Calculations on an O atom (bonded to 1 H at 0.98 Å, 1 Zr at 2.25 Å and 2 Hf at 2.27 Å; bonded to the added H; 4.4 Å into the amorphous Hf0.5Zr0.5O2 from the SiO2/Hf0.5Zr0.5O2 interface nearest the channel's upper face) at interstitial H (charge +1; 4.9 Å into the amorphous Hf0.5Zr0.5O2 from the SiO2/Hf0.5Zr0.5O2 interface nearest the channel's upper face) in a stack of Hf0.5Zr0.5O2/SiO2 on Si(001) with PBEsol ΔSCF on HSE06 geometries (remark: atoms' shifts narrowly missed their lab check; one small model of the interface; a final state kept from drawing electrons into an empty level; includes this model's interface dipole) yield an O 1s core-level shift relative to the mean binding energy inside the defect-free amorphous SiO2 on the channel's upper face of 0.31 eV, an initial-state (ground-state) contribution to the O 1s CLS vs. the mean line in defect-free amorphous SiO2 on the upper face of the channel of 1.01 eV and a final-state contribution to the O 1s core-level shift, referenced to the mean line in the defect-free amorphous SiO2 on the channel's upper face of -0.70 eV.